Computed values

Q: What does RPBE on rescaled r2SCAN geometries give for diffusion of interstitial O in TiB2 (#191) (remark: not checked against measurements)?
A: The Em (3D diffusion, without ZPE) is 1.00 eV and the activation energy for three-dimensional migration including r2SCAN zero-point energy is 0.97 eV.

Q: What does rev-vdW-DF2 give for the Ru(10-11) surface reaction C2(ad) → 2 C(ad)?
A: The r‡(C–C), breaking bond is 1.90 angstrom, the imaginary frequency of the transition state (magnitude, rigid slab) is 277 cm-1, the net Bader charge on the adsorbate in the activated complex is -1.17 e and the ZPE difference between transition state and initial state is -0.04 eV.

Task: estimate the HISS result for Co replacing Hf in HfZrO4 (#7) (total spin moment of 4 μB in the +1 charge state and 5 μB in the 0 charge state, with a metastable structure in the +1 charge state) (remark: the same atoms are lower as another defect; may be a broken-symmetry spin state; such values missed their lab check).
Answer: Eem^vert (e⁻ capture, initial q = +1) 4.23 eV

Q: What does ωB97M-V//r2SCAN+rVV10 give for the reaction O-H* + (O)2SiH(NMe2)* → (O)3SiH* + HNMe2 (later ligand exchange; following O-H* + SiH(NMe2)3 → O-SiH(NMe2)2* + HNMe2 and then O-H* + O-SiH(NMe2)2* → (O)2SiH(NMe2)* + HNMe2; the grafted Si is bonded to two O of the surface) on amorphous SiO2 with a surface OH concentration of 4.1 per nm² (lateral cell area of 1.45 nm²) (remark: not checked against measurements; may be largely strain; one patch of a glass that a learned potential made)?
A: The reaction energy ΔEr to the isolated products is 1.77 eV, the reaction energy ΔE before by-product desorption, products adsorbed is 0.19 eV and the desorption energy of the gaseous product is 1.58 eV.

Q: What does r2SCAN+rVV10//rev-vdW-DF2 give for Ta(NH2)F(ads) → Ta(NH2)(ads) + F(ads) on ε-TaN(10-11) (N termination) (remark: this method puts whole depositions too far uphill)?
A: The ΔE_rxn (species adsorbed separately) is 0.41 eV.

Task: estimate the r2SCAN on r2SCAN+rVV10 geometries result for a C atom (in C4H12NSi; bonded to 3 H and N; one of 2 alike) of the adsorbed product of the step N-H* + SiMe2(NMe2)2 → N-SiMe2(NMe2)* + HNMe2 on β-Si3N4(0001) with 6.0 NH2 and 6.0 NH per nm² (coverage 0.67 per nm²) (remark: the product may have lower forms).
Answer: ground-state Bader charge of C 0.37 e, Bader charge of C with the core hole (hole charge included) -0.77 e, adsorbate Bader electron gain in the core-hole state (overstates charge transfer) 0.09 and spread of the C 1s initial-state shifts across like atoms (highest minus lowest) 0.12 eV

Q: What does harmonic transition-state theory on optB88-vdW//rev-vdW-DF2 give for Ru(CH3C(O)CC(CH3)O)* → Ru* + CH3C(O)CC(CH3)O* on the Al-terminated RuAl(100) surface (remark: the same calculation in rev-vdW-DF2 missed its lab check on barriers)?
A: The log10(kf/s⁻¹) at 200 °C is 5.3, the log10(kf/s⁻¹) at 300 °C is 6.6, the log10(kf/s⁻¹) at 400 °C is 7.6 and the log10(k_rev/s⁻¹) at 300 °C, per site at unit coverages is 3.0.

Q: What does ωB97M-V//ωB97X-D3(BJ) give for the gas-phase dissociation Mo(NtBu)2(NH2) → Mo(NtBu)(NH2) + NtBu (remark: not checked against measurements)?
A: The D_0 is 4.65 eV.

Task: estimate the RPBE//r2SCAN+rVV10 result for the removal of one surface atom as MoCl(g) on Cl/Mo(110) with 10.7 Cl atoms nm⁻² adsorbed on the originally clean surface (A = 0.84 nm² per surface cell) (remark: not checked against measurements; an upper bound).
Answer: minimum removal energy over the sites sampled, any ligands coming from the surface 4.76 eV

Task: estimate the rev-vdW-DF2//r2SCAN+rVV10 result for bromine-exchanged hydroxylated α-Al2O3(0001) (15.3 bridging OH nm⁻², 5.1 nm⁻² of them replaced by Br) (A = 1.37 nm² per surface cell) (remark: a rebuilt layer, which a real surface needn't reach).
Answer: vacuum potential energy step change from the unmodified surface, relative to the deep-slab potential 3.60 eV

Q: What does r2SCAN give for diffusion of interstitial Cl in diamond-cubic Ge (path: the lowest for long-range travel, charge +1) (remark: a rival form or path lies close; this method missed its lab check)?
A: The lowest principal value of the elastic dipole difference, saddle point minus orientation-averaged ground state (positive = expansive) is -2.4 eV, the second-largest eigenvalue of the migration dipole tensor P_sad − ⟨Pgs⟩, ground state averaged over its orientations, positive sign for dilation is -1.9 eV and the ΔP_max, largest principal elastic dipole of the transition state after subtracting the orientation-averaged ground-state dipole (positive for dilatation of the crystal) is 9.1 eV.

Q: What does RPBE on rescaled rev-vdW-DF2 geometries give for I_Si in NiSi2(111) (Si termination, depth 4.6 Å) (remark: the same calculation in rev-vdW-DF2 missed its lab check on pure metals)?
A: The energy to replace one silicon atom with iodine, referred to gaseous HI less half a molecule of H2 and to solid silicon is 4.36 eV.

Q: What does transition-state theory on HSE06-D3(BJ)//r2SCAN+rVV10 give for (cyclopentadienyl)tris(dimethylamido)hafnium adsorbed on a full inhibitor layer of methanethiol (bound by MeSH + OH* → CH3S* + H2O; 3.3 per nm²), less one molecule per cell, on OH-terminated amorphous HfO2 (6.7 OH nm⁻²) (lateral cell area 1.19 nm², under 10 Pa of gas) (remark: not checked against measurements; one patch of a glass that a learned potential made; with estimated vibrations)?
A: The log10 of the equilibrium fractional coverage of the molecular (non-dissociated) precursor state at 250 °C, ignoring its reactions is -1.7.

Q: What does LAK on r2SCAN geometries give for an In atom (bonded to 5 O; to 6 O without the defect; 2.45 Å from the defect) at an O vacancy (charge 0; the missing O was bonded to 1 In and 2 Ga; nearest metals Ga at 2.0 Å, In at 2.1 Å, Ga at 2.3 Å, In at 2.4 Å and In at 3.2 Å) in a-InGaO (In:Ga = 2:1) (remark: such values missed their lab check, which had only other elements; a learned potential made the glass)?
A: The ¹¹⁵In quadrupolar coupling constant C_Q is -216 MHz.

Task: estimate the ωB97M-V//r2SCAN+rVV10 with a CCSD(T) cluster correction result for the reaction Si-H* + AlMe2(OiPr) → Si-AlMe(OiPr)* + CH4 (ligand exchange on a hydrogen-ended surface) on H-saturated Si(100)-(2×1) dimer surface, one H per dimer atom (lateral cell area of 1.18 nm²) (remark: not checked against measurements).
Answer: E_ads of the unreacted molecule (negative = bound) -0.61 eV, reaction energy with both reactants and products at infinite separation -0.85 eV, energy of reaction from isolated reactants to adsorbed products, before any product desorbs -1.06 eV and desorption energy of the gaseous product 0.21 eV

Task: estimate the TASK on r2SCAN geometries result for the F-43m InAs host with bismuth incorporated at 3.12% of the arsenic lattice positions (5.6×10²⁰ cm⁻³) (periodic dopant array, charge state q = 0, cell fixed to the undoped r2SCAN+rVV10 lattice, no SOC) (remark: not checked against measurements).
Answer: CB velocity ratio (doped/undoped, corrected for zone folding, at the EF expected for 1 e⁻ per dopant) 1.01, retained spectral weight (unfolded conduction band, at the level for 1 electron/dopant) 97 %, relative Bi weight in conduction-band states at the one-electron-per-dopant filling level 1.3 % and site-projected conduction-band weight (replaced atom, before doping, at the level reached with one electron per dopant) 1.3 %

Q: What does LDA give for (Mg, Ti)-codoped w-Al0.67Sc0.33N with Mg on 4.17% and Ti on 4.17% of cation sites (fully relaxed, single Al28Sc16Ti2Mg2N48 SQS) (remark: not checked against measurements)?
A: The lattice constant a is 3.273 angstrom and the c is 4.889 angstrom.

Task: estimate the PBE0-D3(BJ)//ωB97X-D3(BJ) result for the gas-phase ion-pair formation e⁻ + MoCl2(OEt) → MoCl2⁻ + OEt⁺ (rearranged) + e⁻ (remark: not checked against measurements).
Answer: thermochemical threshold at 0 K 7.76 eV

Q: What does RPBE on rescaled rev-vdW-DF2 geometries give for Ru in place of one Ir atom 1.8 Å below the Ir(100) surface (remark: the same calculation in rev-vdW-DF2 missed its lab check on pure metals; the real surface reconstructs, unlike this one)?
A: The substitutional formation energy E_form (Ru supplied by solid ruthenium, Ir removed to solid iridium) is -0.22 eV and the ΔE_seg (this site minus the equivalent site at 3.8 Å depth) is -0.11 eV.

Task: estimate the harmonic transition-state theory on optB88-vdW//rev-vdW-DF2 result for Co(CH2CCH2)(CO)2* → Co(CO)2* + CH2CCH2* on Co(0001) (remark: the same calculation in rev-vdW-DF2 missed its lab check on barriers).
Answer: log10(kf/s⁻¹) at 200 °C 9.2, log10(kf/s⁻¹) at 300 °C 9.9 and log10(kf/s⁻¹) at 400 °C 10.4

Q: What does transition-state theory on r2SCAN-D4//PBE0-D3(BJ) give for the gas-phase reaction Ni(dmamp)2 + H2O → Ni(OH)(dmamp) + Hdmamp (dmamp: 1-dimethylamino-2-methyl-2-propoxo) (remark: not checked against measurements; the saddle lies below the separated products; a ground state's spin is unsure; the program warned about an electronic state; the products need a change of spin; the barrier from the reactants' complex may be much higher)?
A: The log10 of the pseudo-first-order rate coefficient (s⁻¹) at 200 °C under 100 Pa of the co-reactant is -1.7, the log10 of the pseudo-first-order rate coefficient (s⁻¹) at 300 °C under 100 Pa of the co-reactant is -0.9 and the log10 of the pseudo-first-order rate coefficient (s⁻¹) at 400 °C under 100 Pa of the co-reactant is -0.4.

Q: What does LAK on r2SCAN geometries give for an H atom (neighbours Zn at 1.62 Å (which has 3 O), In at 2.17 Å (4 O); nearest O at 2.25 and 2.39 Å) at interstitial H (charge 0; as H on metal; nearest metals Zn at 1.6 Å, In at 2.2 Å, Ga at 2.5 Å, Ga at 3.1 Å and Ga at 3.2 Å) in a-In–Ga–Zn–O with cation ratio In:Ga:Zn = 1:3:2 (remark: a learned potential made the glass; the structure isn't a minimum in HSE06; this form is never the stable one in HSE06)?
A: The isotropic hyperfine constant A_iso of ¹H is 232 MHz, the smallest-magnitude principal value of the ¹H hyperfine tensor is 231 MHz, the intermediate-magnitude principal value of the ¹H hyperfine tensor is 232 MHz and the ¹H hyperfine interaction along the principal axis of strongest coupling is 233 MHz.

Task: estimate the optB88-vdW//rev-vdW-DF2 result for the decomposition of chemisorbed or physisorbed CH3CH2CH2C to surface-bound CH3CH2CHC and H on Al/Rh-terminated RhAl(110) (remark: the same calculation in rev-vdW-DF2 missed its lab check).
Answer: intrinsic activation energy of the surface step, from the adsorbed reactant 0.49 eV

Task: estimate the r2SCAN+rVV10 result for the reaction La-O + H2O → La-OH + H-O of one molecule with one La-O bond in amorphous phase of LaAlO3 (one representative scissile bond (2.48 Å), attacked La centre bound to 8 O, leaving-group O bound to 4 La at 94°, 98° and 147° to the scissile bond) (remark: this method missed its lab check on reaction energies; a learned potential made the glass; other bonds change too; the search is unsure in glasses with a metal; the attacked bond doesn't fully break).
Answer: reaction free energy (25 °C, 1 bar of each gas) 0.13 eV, reaction free energy (400 °C, 1 bar of each gas) 0.78 eV and reaction free energy (900 °C, 1 bar of each gas) 1.61 eV